Relaxed structures from a DFT study of Mg on Si's site next to N on C's site in SiC (P63mc)

They can include metastable forms and reference structures, such as a clean host or a free molecule. Learned potentials proposed many of the starting structures, and made any amorphous part.

A periodic cell (C199MgNSi199, net moment 1 μB), relaxed in DD-r2SCAN (15.1% exact exchange):
400
Lattice="15.3472 0 0 -7.6736 13.2911 0 0 0 20.0951" pbc="T T T"
Si -0.001 0.001 0
Si 3.069 0.001 0
Si 6.138 0 0
Si 9.208 0.001 -0.002
Si 12.277 0.001 -0.001
Si -1.536 2.659 0
Si 1.534 2.658 0
Si 4.603 2.658 0
Si 7.674 2.659 -0.001
Si 10.742 2.659 -0.002
Si -3.07 5.317 -0.002
Si 0 5.317 -0.001
Si 9.208 5.316 -0.001
Si -4.604 7.974 0
Si -1.535 7.974 -0.002
Si 7.673 7.974 -0.002
Si -6.139 10.634 0
Si -3.069 10.634 0
Si 6.138 10.633 -0.002
C -0.001 0.001 1.885
C 3.068 0.001 1.885
C 6.137 0 1.885
C 9.209 0.001 1.882
C 12.277 0.001 1.884
C -1.536 2.66 1.884
C 1.534 2.659 1.886
C 4.603 2.659 1.885
C 7.673 2.659 1.883
C 10.742 2.659 1.883
C -3.07 5.317 1.883
C 0 5.317 1.883
C 3.068 5.317 1.882
C 6.139 5.317 1.882
C 9.208 5.317 1.883
C -4.605 7.975 1.884
C -1.535 7.975 1.882
C 1.535 7.975 1.882
C 4.604 7.975 1.882
C 7.673 7.975 1.882
C -6.14 10.635 1.885
C -3.07 10.635 1.886
C 0.001 10.633 1.881
C 3.069 10.633 1.882
C 6.137 10.634 1.883
Si -0.002 1.774 2.511
Si 3.068 1.772 2.514
Si 6.139 1.773 2.511
Si 9.207 1.773 2.511
Si 12.276 1.773 2.511
Si -1.536 4.432 2.511
Si 1.534 4.431 2.511
Si 4.604 4.433 2.509
Si 7.673 4.431 2.511
Si 10.742 4.431 2.511
Si -3.07 7.09 2.511
Si 0 7.09 2.51
Si 3.069 7.089 2.51
Si 6.138 7.089 2.51
Si 9.208 7.089 2.511
Si -4.604 9.747 2.509
Si -1.533 9.747 2.508
Si 1.535 9.747 2.51
Si 4.603 9.747 2.51
Si 7.672 9.747 2.508
Si -6.139 12.408 2.513
Si -3.073 12.408 2.515
Si 0.001 12.405 2.509
Si 3.069 12.405 2.51
Si 6.138 12.406 2.511
C -0.003 1.775 4.403
C 3.067 1.773 4.409
C 6.139 1.773 4.399
C 9.207 1.773 4.401
C 12.276 1.774 4.401
C -1.536 4.433 4.401
C 1.534 4.432 4.403
C 4.604 4.435 4.396
C 7.673 4.431 4.402
C 10.742 4.432 4.402
C -3.07 7.091 4.401
C 0.001 7.09 4.4
C 3.07 7.09 4.401
C 6.138 7.09 4.4
C 9.208 7.09 4.401
C -4.605 9.748 4.399
C -1.531 9.747 4.396
C 1.536 9.747 4.4
C 4.604 9.747 4.401
C 7.67 9.747 4.397
C -6.141 12.409 4.407
C -3.076 12.41 4.411
C 0.002 12.404 4.395
C 3.069 12.405 4.4
C 6.137 12.406 4.403
Si 3.062 0.006 5.041
Si 6.144 0 5.018
Si 9.208 0 5.021
Si 12.274 0.001 5.02
Si 15.343 0.003 5.019
Si 1.532 2.661 5.02
Si 4.606 2.664 5.018
Si 7.672 2.659 5.024
Si 10.74 2.66 5.022
Si 13.808 2.661 5.02
Si -3.071 5.319 5.022
Si -0.001 5.32 5.02
Si 3.071 5.318 5.021
Si 6.138 5.318 5.021
Si 9.207 5.318 5.022
Si -4.605 7.976 5.021
Si -1.533 7.976 5.02
Si 1.536 7.976 5.022
Si 4.604 7.975 5.022
Si 7.672 7.975 5.02
Si -3.065 10.632 5.012
Si 0.003 10.634 5.02
Si 3.069 10.633 5.021
Si 6.138 10.633 5.02
Si 9.204 10.631 5.01
C 9.21 0 6.904
C 12.273 0.001 6.904
C 15.338 0.005 6.911
C 1.527 2.664 6.91
C 4.604 2.669 6.889
C 7.672 2.659 6.908
C 10.74 2.66 6.906
C 13.807 2.663 6.905
C -3.071 5.32 6.906
C -0.002 5.321 6.904
C 3.069 5.317 6.906
C 6.139 5.32 6.904
C 9.207 5.319 6.907
C -4.604 7.978 6.907
C -1.532 7.976 6.904
C 1.536 7.975 6.906
C 4.605 7.976 6.907
C 7.672 7.976 6.904
C -3.058 10.63 6.89
C 0.004 10.632 6.905
C 3.071 10.633 6.906
C 6.139 10.635 6.907
C 9.199 10.63 6.891
C -1.525 13.286 6.889
C 3.054 0.014 6.962
Si 1.494 0.91 7.532
Si 4.642 0.905 7.547
Si 7.677 0.885 7.539
Si 10.74 0.888 7.535
Si 13.797 0.893 7.532
Si 3.074 3.542 7.528
Si 6.138 3.548 7.538
Si 9.205 3.546 7.536
Si 12.271 3.549 7.535
Si -0.011 3.556 7.532
Si -1.536 6.206 7.534
Si 1.535 6.204 7.534
Si 4.605 6.202 7.535
Si 7.672 6.205 7.534
Si 10.741 6.205 7.535
Si -3.065 8.86 7.532
Si 0.003 8.862 7.535
Si 3.071 8.861 7.535
Si 6.139 8.862 7.534
Si 9.206 8.86 7.531
Si -4.6 11.494 7.501
Si -1.529 11.523 7.531
Si 1.537 11.52 7.535
Si 4.603 11.521 7.534
Si 7.674 11.52 7.527
N 1.341 0.992 9.342
C -4.599 11.272 9.346
C 7.709 0.884 9.427
C 10.749 0.89 9.424
C 13.792 0.896 9.423
C 4.763 0.967 9.355
C 3.058 3.515 9.418
C 9.209 3.549 9.425
C -0.017 3.558 9.422
C 6.15 3.571 9.426
C 12.271 3.551 9.424
C -1.535 6.202 9.424
C 1.536 6.2 9.425
C 4.601 6.2 9.425
C 7.676 6.21 9.424
C 10.742 6.206 9.426
C -3.055 8.841 9.424
C 0.006 8.859 9.425
C 3.072 8.861 9.425
C 6.141 8.869 9.426
C 9.201 8.85 9.424
C -1.524 11.52 9.422
C 1.542 11.519 9.425
C 4.606 11.523 9.425
C 7.687 11.55 9.421
Mg 3.043 0.044 10.01
Si 6.153 0.018 10.038
Si 9.221 0.001 10.049
Si 12.268 0.003 10.049
Si 15.314 0.031 10.034
Si 4.626 2.648 10.04
Si 1.501 2.673 10.029
Si 7.675 2.658 10.045
Si 10.739 2.661 10.047
Si 13.797 2.669 10.049
Si -3.072 5.321 10.048
Si -0.003 5.325 10.048
Si 3.067 5.304 10.045
Si 9.207 5.319 10.048
Si 1.539 7.973 10.047
Si 4.603 7.975 10.048
Si 0.008 10.634 10.047
Si 3.072 10.632 10.047
Si 6.138 10.643 10.049
Si 6.142 5.324 10.05
Si -4.601 7.975 10.05
Si -1.521 7.968 10.051
Si 7.665 7.973 10.053
Si -3.028 10.612 10.065
Si 9.181 10.617 10.075
C 0.011 0.01 11.911
C 12.278 0.001 11.931
C 1.532 2.638 11.906
C 4.603 2.653 11.93
C 7.673 2.658 11.931
C 10.742 2.659 11.931
C 13.809 2.66 11.931
C -3.07 5.318 11.931
C 0.001 5.314 11.93
C 3.07 5.309 11.927
C 6.138 5.317 11.933
C 9.207 5.318 11.931
C -4.604 7.976 11.932
C -1.53 7.973 11.933
C 1.537 7.972 11.931
C 4.605 7.974 11.931
C 7.671 7.975 11.934
C -3.064 10.631 11.939
C 0.003 10.632 11.932
C 3.072 10.632 11.931
C 6.142 10.636 11.93
C 9.204 10.632 11.944
C -1.534 13.289 11.931
C 1.539 13.289 11.933
C -4.613 13.275 12.08
Si 1.536 4.42 12.55
Si 3.073 1.745 12.568
Si -0.002 1.773 12.559
Si 6.136 1.767 12.558
Si 9.206 1.771 12.559
Si 12.275 1.774 12.56
Si -1.536 4.432 12.56
Si 4.605 4.42 12.558
Si 7.672 4.428 12.559
Si 10.742 4.431 12.56
Si -3.068 7.09 12.561
Si 0.003 7.087 12.562
Si 3.07 7.084 12.558
Si 6.138 7.086 12.563
Si 9.208 7.089 12.561
Si -4.601 9.749 12.564
Si -1.53 9.747 12.566
Si 1.537 9.746 12.56
Si 4.605 9.747 12.56
Si 7.673 9.745 12.568
Si -6.125 12.412 12.584
Si -3.081 12.414 12.574
Si -0.003 12.407 12.559
Si 3.07 12.404 12.562
Si 6.143 12.41 12.553
C 0.001 1.77 14.449
C 12.277 1.773 14.45
C -1.536 4.43 14.449
C 1.534 4.425 14.442
C 4.605 4.43 14.449
C 10.743 4.431 14.45
C 3.07 7.086 14.448
C 1.536 9.745 14.45
C 4.605 9.746 14.449
C 6.14 12.407 14.445
C 3.068 1.786 14.466
C 6.138 1.77 14.452
C 9.208 1.772 14.45
C 7.674 4.43 14.45
C -3.069 7.089 14.451
C 0.001 7.086 14.451
C 6.139 7.087 14.452
C 9.208 7.089 14.451
C -4.604 9.749 14.455
C -1.532 9.744 14.454
C 7.671 9.743 14.455
C -6.159 12.395 14.476
C -3.055 12.396 14.472
C 0.003 12.404 14.451
C 3.071 12.404 14.451
Si 9.208 -0.001 15.071
Si 12.278 0 15.069
Si -1.534 2.657 15.071
Si 1.537 2.657 15.076
Si 4.603 2.658 15.075
Si 7.671 2.656 15.071
Si 10.742 2.658 15.07
Si -3.07 5.317 15.071
Si 0.001 5.314 15.068
Si 3.07 5.312 15.067
Si 6.138 5.314 15.07
Si 9.207 5.316 15.071
Si -4.604 7.976 15.072
Si -1.533 7.973 15.072
Si 1.536 7.973 15.07
Si 4.604 7.973 15.07
Si 7.673 7.973 15.073
Si -3.065 10.633 15.079
Si 0.002 10.633 15.072
Si 3.07 10.632 15.071
Si 6.139 10.634 15.07
Si 9.204 10.632 15.081
Si -4.605 13.289 15.062
Si -1.533 13.288 15.077
Si 7.671 13.289 15.08
C 3.069 -0.001 16.956
C 6.142 0.001 16.962
C 9.209 0 16.956
C 12.278 0 16.954
C 15.343 0.002 16.963
C -1.536 2.658 16.955
C 1.532 2.659 16.96
C 4.606 2.659 16.96
C 7.674 2.658 16.956
C 10.743 2.658 16.955
C -3.07 5.316 16.955
C 0 5.315 16.953
C 3.068 5.315 16.952
C 6.139 5.315 16.955
C 9.208 5.316 16.955
C -4.604 7.974 16.957
C -1.535 7.973 16.956
C 1.535 7.974 16.954
C 4.604 7.974 16.954
C 7.674 7.974 16.957
C -3.069 10.629 16.962
C 0.001 10.632 16.956
C 3.07 10.633 16.955
C 6.139 10.634 16.955
C 9.208 10.629 16.964
Si 1.535 0.885 17.584
Si 4.603 0.885 17.584
Si 7.674 0.886 17.586
Si 10.743 0.886 17.582
Si 13.811 0.887 17.586
Si -0.001 3.544 17.585
Si 3.069 3.543 17.584
Si 6.139 3.543 17.585
Si 9.208 3.544 17.583
Si 12.277 3.544 17.583
Si -1.534 6.202 17.582
Si 1.535 6.201 17.581
Si 4.603 6.201 17.581
Si 7.673 6.202 17.583
Si 10.743 6.202 17.583
Si -3.069 8.86 17.586
Si 0 8.86 17.583
Si 3.069 8.86 17.582
Si 6.139 8.861 17.582
Si 9.208 8.859 17.587
Si -4.604 11.52 17.585
Si -1.535 11.519 17.585
Si 1.535 11.519 17.583
Si 4.604 11.52 17.583
Si 7.673 11.519 17.586
C 1.534 0.886 19.476
C 4.604 0.886 19.476
C 7.674 0.887 19.476
C 10.743 0.887 19.473
C 13.811 0.887 19.476
C -0.001 3.545 19.475
C 3.069 3.544 19.475
C 6.139 3.544 19.475
C 9.208 3.545 19.473
C 12.277 3.545 19.473
C -1.535 6.202 19.473
C 1.534 6.202 19.472
C 4.603 6.202 19.472
C 7.673 6.202 19.473
C 10.743 6.202 19.474
C -3.07 8.86 19.477
C 0 8.86 19.473
C 3.069 8.861 19.473
C 6.138 8.861 19.473
C 9.208 8.86 19.477
C -4.604 11.519 19.476
C -1.534 11.519 19.476
C 1.535 11.519 19.473
C 4.604 11.52 19.473
C 7.673 11.519 19.476
Si 3.069 5.317 20.093
Si 6.139 5.316 20.093
Si 1.535 7.975 20.092
Si 4.604 7.975 20.092
Si 0 10.633 20.093
Si 3.069 10.633 20.093

A periodic cell (C199MgNSi199, charge -1), relaxed in DD-r2SCAN (15.1% exact exchange):
400
Lattice="15.3472 0 0 -7.6736 13.2911 0 0 0 20.0951" pbc="T T T"
Si 0 0 0
Si 3.069 0 0.001
Si 6.138 0 0.001
Si 9.208 0 -0.001
Si 12.277 0 -0.001
Si -1.536 2.659 0
Si 1.534 2.658 0
Si 4.604 2.658 0
Si 7.674 2.658 0
Si 10.743 2.658 -0.001
Si -3.07 5.317 -0.001
Si -0.001 5.317 -0.001
Si 3.069 5.317 -0.002
Si 6.139 5.317 -0.001
Si 9.208 5.317 -0.001
Si -4.604 7.974 0
Si -1.535 7.974 -0.001
Si 7.674 7.974 -0.001
Si -6.139 10.634 0
Si -3.07 10.634 0.001
Si 6.138 10.634 -0.002
C 0 0.001 1.885
C 3.068 0.001 1.885
C 6.137 0 1.885
C 9.208 0 1.882
C 12.277 0 1.884
C -1.536 2.659 1.885
C 1.534 2.658 1.885
C 4.603 2.658 1.885
C 7.673 2.659 1.883
C 10.742 2.659 1.883
C -3.07 5.317 1.883
C 0 5.317 1.884
C 3.068 5.317 1.882
C 6.139 5.317 1.882
C 9.208 5.317 1.883
C -4.605 7.975 1.883
C -1.535 7.974 1.882
C 1.534 7.975 1.882
C 4.603 7.975 1.882
C 7.673 7.974 1.882
C -6.14 10.634 1.885
C -3.07 10.635 1.885
C 0.001 10.633 1.881
C 3.069 10.633 1.882
C 6.137 10.634 1.882
Si -0.001 1.773 2.513
Si 3.068 1.771 2.517
Si 6.138 1.772 2.513
Si 9.207 1.772 2.513
Si 12.276 1.773 2.512
Si -1.536 4.431 2.512
Si 1.534 4.43 2.512
Si 4.604 4.432 2.51
Si 7.673 4.431 2.513
Si 10.742 4.431 2.513
Si -3.07 7.09 2.513
Si 0 7.09 2.512
Si 3.069 7.089 2.511
Si 6.138 7.089 2.511
Si 9.208 7.089 2.513
Si -4.605 9.747 2.513
Si -1.534 9.747 2.511
Si 1.534 9.747 2.511
Si 4.603 9.747 2.511
Si 7.672 9.747 2.51
Si -6.138 12.407 2.517
Si -3.073 12.407 2.52
Si 0 12.404 2.511
Si 3.068 12.405 2.512
Si 6.139 12.405 2.512
C -0.002 1.774 4.403
C 3.067 1.772 4.407
C 6.138 1.773 4.399
C 9.207 1.772 4.402
C 12.276 1.773 4.402
C -1.536 4.432 4.402
C 1.534 4.431 4.403
C 4.603 4.434 4.395
C 7.673 4.431 4.402
C 10.742 4.431 4.402
C -3.07 7.09 4.402
C 0 7.089 4.4
C 3.069 7.089 4.401
C 6.138 7.089 4.399
C 9.208 7.089 4.402
C -4.605 9.747 4.399
C -1.533 9.747 4.396
C 1.535 9.747 4.4
C 4.603 9.747 4.401
C 7.67 9.746 4.395
C -6.14 12.407 4.407
C -3.076 12.409 4.411
C 0.001 12.404 4.396
C 3.069 12.405 4.4
C 6.138 12.406 4.403
Si -0.001 0.001 5.024
Si 6.14 -0.001 5.024
Si 9.206 -0.001 5.024
Si 12.275 0 5.022
Si 1.534 2.659 5.024
Si 4.604 2.663 5.021
Si 7.67 2.658 5.027
Si 10.74 2.659 5.024
Si 13.81 2.66 5.023
Si -3.071 5.319 5.024
Si -0.001 5.319 5.022
Si 3.07 5.317 5.023
Si 6.138 5.318 5.023
Si 9.206 5.318 5.025
Si -4.605 7.978 5.027
Si -1.535 7.977 5.024
Si 1.534 7.975 5.023
Si 4.604 7.975 5.023
Si 7.672 7.975 5.023
Si -3.068 10.632 5.024
Si 0 10.633 5.024
Si 3.069 10.633 5.023
Si 6.139 10.632 5.023
Si 9.204 10.63 5.021
Si 3.064 0.003 5.054
C 9.209 -0.001 6.905
C 12.274 0 6.905
C 15.34 0.004 6.911
C 1.528 2.662 6.911
C 4.604 2.67 6.889
C 7.671 2.658 6.909
C 10.741 2.659 6.907
C 13.808 2.661 6.906
C -3.071 5.318 6.907
C -0.002 5.319 6.905
C 3.068 5.317 6.906
C 6.138 5.319 6.904
C 9.207 5.317 6.908
C -4.605 7.977 6.909
C -1.533 7.974 6.905
C 1.535 7.974 6.906
C 4.604 7.975 6.906
C 7.671 7.974 6.904
C -3.062 10.629 6.891
C 0.002 10.632 6.905
C 3.07 10.633 6.906
C 6.138 10.634 6.906
C 9.198 10.627 6.889
C -1.528 13.287 6.891
C 3.056 0.008 6.957
Si 1.507 0.902 7.536
Si 7.672 0.882 7.543
Si 10.74 0.886 7.536
Si 13.802 0.889 7.534
Si 3.075 3.541 7.53
Si 6.136 3.548 7.542
Si 9.204 3.545 7.538
Si 12.272 3.547 7.536
Si -0.008 3.552 7.534
Si -1.536 6.206 7.536
Si 1.535 6.203 7.536
Si 4.605 6.202 7.535
Si 7.671 6.204 7.537
Si 10.741 6.206 7.538
Si -3.067 8.864 7.543
Si -0.001 8.862 7.537
Si 3.069 8.861 7.536
Si 6.14 8.861 7.535
Si 9.204 8.862 7.542
Si -1.539 11.521 7.536
Si 1.533 11.519 7.537
Si 4.604 11.518 7.535
Si 7.679 11.516 7.53
Si 4.632 0.904 7.558
Si -4.606 11.486 7.558
N 1.346 0.995 9.343
C 7.709 0.882 9.429
C 10.751 0.887 9.425
C 13.797 0.891 9.424
C 4.763 0.983 9.36
C 3.06 3.518 9.418
C 9.21 3.546 9.426
C 12.273 3.547 9.425
C -0.012 3.555 9.424
C 6.152 3.578 9.429
C -1.531 6.196 9.425
C 1.536 6.2 9.425
C 4.601 6.2 9.425
C 7.672 6.204 9.426
C 10.742 6.2 9.426
C -3.049 8.832 9.429
C 9.185 8.832 9.429
C 0.004 8.858 9.426
C 3.071 8.86 9.425
C 6.14 8.865 9.425
C -4.609 11.333 9.36
C -1.534 11.519 9.422
C 1.539 11.517 9.426
C 4.607 11.52 9.425
C 7.691 11.54 9.418
Mg 3.063 0.004 10.01
Si 6.14 0.02 10.032
Si 9.218 0 10.047
Si 12.273 0 10.047
Si 15.329 0.021 10.027
Si 4.633 2.646 10.036
Si 1.508 2.664 10.028
Si 7.672 2.657 10.043
Si 10.74 2.658 10.046
Si 13.802 2.664 10.048
Si -3.071 5.319 10.046
Si -0.002 5.321 10.047
Si 3.067 5.303 10.044
Si 6.145 5.323 10.049
Si 9.207 5.317 10.046
Si -4.604 7.977 10.043
Si -1.53 7.966 10.047
Si 1.536 7.974 10.046
Si 4.604 7.975 10.046
Si 7.671 7.966 10.049
Si -6.114 10.614 10.036
Si -3.086 10.622 10.032
Si -0.007 10.637 10.044
Si 3.07 10.632 10.046
Si 6.149 10.642 10.044
C 0.015 0.009 11.908
C 6.14 -0.001 11.93
C 12.28 0 11.93
C 1.534 2.641 11.908
C -1.536 2.659 11.931
C 4.605 2.659 11.932
C 7.674 2.658 11.931
C 10.743 2.658 11.931
C -3.069 5.317 11.931
C 0.001 5.315 11.93
C 3.07 5.311 11.928
C 6.139 5.32 11.934
C 9.208 5.317 11.931
C -4.604 7.975 11.931
C -1.531 7.972 11.933
C 1.537 7.973 11.93
C 4.605 7.974 11.931
C 7.671 7.973 11.934
C -6.139 10.632 11.932
C -3.069 10.633 11.93
C 0.001 10.632 11.93
C 3.072 10.632 11.93
C 6.144 10.635 11.928
C 1.539 13.289 11.933
C 3.065 0.003 12.094
Si 1.536 4.42 12.548
Si 6.149 12.409 12.548
Si 3.077 1.747 12.572
Si 0.003 1.77 12.556
Si 6.134 1.767 12.556
Si 9.206 1.771 12.557
Si 12.277 1.772 12.558
Si -1.535 4.431 12.558
Si 4.607 4.421 12.557
Si 7.672 4.429 12.557
Si 10.742 4.431 12.557
Si -3.07 7.092 12.557
Si 0.001 7.088 12.56
Si 3.07 7.085 12.556
Si 6.14 7.088 12.561
Si 9.209 7.091 12.557
Si 1.533 9.748 12.556
Si 4.608 9.748 12.556
Si 7.683 9.749 12.557
Si -4.602 9.754 12.556
Si -1.541 9.751 12.555
Si -6.114 12.411 12.572
Si -3.087 12.415 12.566
Si -0.007 12.408 12.555
Si 3.07 12.404 12.56
C 0.003 1.771 14.449
C 9.209 1.772 14.45
C 12.278 1.773 14.449
C -1.535 4.43 14.449
C 1.534 4.427 14.443
C 10.743 4.43 14.449
C -3.069 7.088 14.45
C 3.07 7.087 14.448
C 1.536 9.746 14.449
C 4.606 9.747 14.448
C 6.141 12.407 14.443
C 3.069 1.794 14.472
C 6.138 1.771 14.453
C 4.606 4.433 14.451
C 7.674 4.43 14.45
C 0.001 7.087 14.45
C 6.139 7.089 14.452
C 9.209 7.088 14.45
C -4.604 9.748 14.453
C -1.532 9.744 14.45
C 7.673 9.744 14.451
C -6.158 12.395 14.472
C -3.053 12.396 14.471
C 0.004 12.404 14.45
C 3.072 12.405 14.45
Si 3.07 0 15.053
Si 9.208 -0.001 15.068
Si 12.28 0 15.066
Si -1.532 2.657 15.068
Si 1.538 2.659 15.076
Si 4.603 2.661 15.076
Si 7.671 2.656 15.069
Si 10.742 2.658 15.068
Si -3.07 5.317 15.068
Si 0.001 5.315 15.066
Si 3.07 5.314 15.065
Si 6.139 5.316 15.069
Si 9.208 5.317 15.069
Si -4.604 7.978 15.069
Si -1.534 7.975 15.068
Si 1.536 7.974 15.068
Si 4.605 7.974 15.068
Si 7.674 7.975 15.069
Si -3.066 10.634 15.074
Si 0 10.633 15.067
Si 3.07 10.632 15.068
Si 6.142 10.634 15.065
Si 9.206 10.632 15.076
Si -7.673 13.287 15.076
Si -1.534 13.287 15.074
C 3.069 0 16.953
C 6.142 0.001 16.962
C 9.209 0 16.955
C 12.279 0 16.953
C 15.344 0.002 16.961
C -1.535 2.658 16.955
C 1.531 2.66 16.961
C 4.607 2.66 16.962
C 7.675 2.659 16.956
C 10.743 2.658 16.954
C -3.069 5.316 16.954
C 0 5.315 16.953
C 3.069 5.315 16.953
C 6.14 5.316 16.956
C 9.209 5.316 16.955
C -4.604 7.974 16.956
C -1.535 7.974 16.955
C 1.535 7.974 16.954
C 4.604 7.975 16.954
C 7.674 7.974 16.956
C -3.069 10.629 16.962
C 0 10.633 16.955
C 3.07 10.633 16.954
C 6.139 10.634 16.953
C 9.208 10.629 16.962
Si 1.537 0.885 17.583
Si 4.603 0.885 17.582
Si 7.674 0.886 17.585
Si 10.743 0.886 17.581
Si 13.812 0.887 17.585
Si -0.001 3.544 17.585
Si 3.07 3.543 17.584
Si 6.14 3.544 17.585
Si 9.208 3.544 17.582
Si 12.278 3.544 17.582
Si -1.534 6.202 17.581
Si 1.535 6.202 17.581
Si 4.604 6.202 17.581
Si 7.674 6.203 17.582
Si 10.743 6.203 17.582
Si -3.07 8.86 17.585
Si 0 8.861 17.581
Si 3.069 8.861 17.581
Si 6.139 8.861 17.581
Si 9.209 8.86 17.585
Si -4.604 11.52 17.582
Si -1.535 11.519 17.584
Si 1.534 11.519 17.581
Si 4.605 11.519 17.581
Si 7.675 11.519 17.584
C 1.534 0.886 19.476
C 4.604 0.886 19.475
C 7.674 0.887 19.476
C 10.743 0.886 19.473
C 13.811 0.887 19.476
C -0.001 3.545 19.476
C 3.069 3.545 19.475
C 6.139 3.545 19.476
C 9.208 3.545 19.474
C 12.277 3.545 19.473
C -1.535 6.202 19.473
C 1.534 6.203 19.472
C 4.604 6.202 19.472
C 7.674 6.202 19.473
C 10.743 6.202 19.474
C -3.07 8.86 19.476
C 0 8.86 19.472
C 3.069 8.861 19.472
C 6.139 8.861 19.472
C 9.208 8.86 19.476
C -4.604 11.519 19.475
C -1.534 11.519 19.475
C 1.535 11.519 19.472
C 4.604 11.52 19.472
C 7.673 11.519 19.475
Si 1.534 7.975 20.093
Si 4.604 7.975 20.093
Si 0 10.633 20.093
Si 3.069 10.633 20.093
